Computed values

[r2SCAN+U] orthorhombic CrNiO4 in No. 63, (010) slab: γ_surf = 0.73 J m⁻²